Calculated properties

bilayer of GaSe-type Ga2SeTe (Se-Ga-Ga-Te from the bottom) on ZrSe2 midway between AbC AbbA and AbC BccB stacking, registry given bottom first, anions in caps, strained to a shared lattice constant a; r2SCAN+rVV10 (remark: not checked against measurements); energy relative to AbC AbbA stacking 23.95 meV per unit cell; interlayer spacing between the facing atomic planes 3.307 Å; electrostatic potential step (vacuum above minus below) 388.7 mV
bilayer of GaSe-type Ga2SSe (Se-Ga-Ga-S from the bottom) on PtSe2 in AbC CaaC stacking, registry given bottom first, anions in caps, strained to a shared lattice constant a; HSE06-D3(BJ) on r2SCAN+rVV10 geometries (remark: not checked against measurements; sensitive to the layer spacing, which this method didn't relax); energy relative to AbC AbbA stacking 127.48 meV per unit cell
bilayer of GaSe-type GaInSe2 (Se-Ga-In-Se from the bottom) on SnSe2 in AbC CaaC stacking, registry given bottom first, anions in caps, strained to a shared lattice constant a; rev-vdW-DF2 (remark: not checked against measurements; sensitive to the choice of valence shells); energy relative to AbC AbbA stacking 92.32 meV per unit cell; interlayer spacing between the facing atomic planes 3.810 Å